Computed values

SrSn2Ge2, (11-20) film, about 10 Å thick (on the ordered crystal's own axes), with In for the outermost Sn by GGA-PBEsol → average nearest-neighbor distance 2.811 Å, thickness excluding van der Waals radii 7.338 Å, minimum distance d_min from a substitution site to any atom in the rest of the slab 2.714 Å
WSTe (F-43m, no. 216), (001) face, 5.1-Å-thick slab by r²SCAN → average nearest-neighbor distance 2.511 Å, separation of the film's two opposite outermost atomic planes 3.653 Å, minimum distance between any two atoms 2.358 Å
Hf5SSe8Te (Cm, no. 8), freestanding sheet, 2-layer by HSE06+D3 → average nearest-neighbor distance 2.634 Å, thickness excluding van der Waals radii 9.863 Å, mean interlayer distance 6.426 Å
KRhSe2 (R-3m, no. 166), (11-20) face, 3.9-Å-thick slab by r²SCAN → average nearest-neighbor distance 2.607 Å, separation of the film's two opposite outermost atomic planes 3.054 Å, minimum distance between any two atoms 2.390 Å
VCrMnGe (F-43m), (110) surface, 8.1 Å film by r²SCAN (remark: doubtful) → average nearest-neighbor distance 2.515 Å, separation of the film's two opposite outermost atomic planes 6.800 Å, minimum distance between any two atoms 2.505 Å
Pt2Te (P6_3/mmc, no. 194), (10-10) face, 13.5-Å-thick slab by r²SCAN → average nearest-neighbor distance 2.643 Å, separation of the film's two opposite outermost atomic planes 11.98 Å, minimum distance between any two atoms 2.567 Å
MgPbSSe (P-6m2, no. 187), (11-20) face, 9.9-Å-thick slab by r²SCAN → average nearest-neighbor distance 2.661 Å, separation of the film's two opposite outermost atomic planes 8.448 Å, minimum distance between any two atoms 2.490 Å
Cd4HgS2Se3 (R3m, no. 160), (11-20) face, 4.2-Å-thick slab by r²SCAN → average nearest-neighbor distance 2.517 Å, separation of the film's two opposite outermost atomic planes 2.768 Å, minimum distance between any two atoms 2.466 Å
Hf2Ni4ZnAl (P-3m1), (10-10) surface, 7.0 Å film by r²SCAN → average nearest-neighbor distance 2.406 Å, separation of the film's two opposite outermost atomic planes 5.597 Å, minimum distance between any two atoms 2.346 Å
CoPt3Ni3, slab model of the (010) surface, thickness ≈ 7 Å, indices referred to the ordered cell, Ru substituted for the outermost Pt by GGA-PBEsol → average nearest-neighbor distance 2.476 Å, thickness excluding van der Waals radii 5.680 Å, minimum distance d_min from a substitution site to any atom in the rest of the slab 2.436 Å
UWC2 (Pnma, no. 62), (010) face, 8.0-Å-thick slab by r²SCAN → average nearest-neighbor distance 2.124 Å, separation of the film's two opposite outermost atomic planes 6.360 Å, minimum distance between any two atoms 2.030 Å
CaO2 (Pna21), (010) surface, 7.2 Å film by HSE06 → average nearest-neighbor distance 1.734 Å, separation of the film's two opposite outermost atomic planes 5.625 Å, minimum distance between any two atoms 1.453 Å
V2TiMoO8 (Immm, no. 71), (001) face, 9.8-Å-thick slab by r²SCAN → average nearest-neighbor distance 1.863 Å, separation of the film's two opposite outermost atomic planes 9.182 Å, minimum distance between any two atoms 1.765 Å
InSn2Te3 (P-3m1, no. 164), (11-20) face, 4.4-Å-thick slab by r²SCAN → average nearest-neighbor distance 2.931 Å, separation of the film's two opposite outermost atomic planes 2.517 Å, minimum distance between any two atoms 2.914 Å
NbCoP (Pnma), (010) surface, 7.1 Å film by r²SCAN → average nearest-neighbor distance 2.301 Å, separation of the film's two opposite outermost atomic planes 5.545 Å, minimum distance between any two atoms 2.167 Å
Cu2PS4 (I-42m, no. 121), (100) face, 13.3-Å-thick slab by r²SCAN → average nearest-neighbor distance 2.105 Å, separation of the film's two opposite outermost atomic planes 13.56 Å, minimum distance between any two atoms 2.017 Å
Sc3PdGa2 (P4/mmm), (101) surface, 12.6 Å film by r²SCAN → average nearest-neighbor distance 2.760 Å, separation of the film's two opposite outermost atomic planes 11.41 Å, minimum distance between any two atoms 2.601 Å
Sc2Zn (I4/mmm, no. 139), (100) face, 6.5-Å-thick slab by r²SCAN → average nearest-neighbor distance 2.849 Å, separation of the film's two opposite outermost atomic planes 4.879 Å, minimum distance between any two atoms 2.796 Å
Co3Ni (I4/mmm, no. 139), (100) face, 5.2-Å-thick slab by GGA-PBEsol → average nearest-neighbor distance 2.409 Å, separation of the film's two opposite outermost atomic planes 3.401 Å, minimum distance between any two atoms 2.397 Å
Pd2Au3In8 (Cmmm), (100) surface, 9.2 Å film by r²SCAN → average nearest-neighbor distance 2.773 Å, separation of the film's two opposite outermost atomic planes 8.583 Å, minimum distance between any two atoms 2.746 Å
Ge2SSe (P2_1/c, no. 14), freestanding sheet, 1L by rev-vdW-DF2 → average nearest-neighbor distance 2.463 Å, thickness excluding van der Waals radii 2.574 Å, a-axis lattice constant 4.278 Å, b-axis lattice constant 7.643 Å
La3InGe (Fmmm), (110) surface, 8.7 Å film by r²SCAN → average nearest-neighbor distance 2.996 Å, separation of the film's two opposite outermost atomic planes 7.936 Å, minimum distance between any two atoms 2.848 Å
AuAg6Zn2 (C2/m, no. 12), (110) face, 11.4-Å-thick slab by r²SCAN → average nearest-neighbor distance 2.642 Å, separation of the film's two opposite outermost atomic planes 10.12 Å, minimum distance between any two atoms 2.535 Å
platinum silicide (PtSi) (I4/mcm, no. 140), (100) face, 8.2-Å-thick slab by r²SCAN → average nearest-neighbor distance 2.386 Å, separation of the film's two opposite outermost atomic planes 7.028 Å, minimum distance between any two atoms 2.377 Å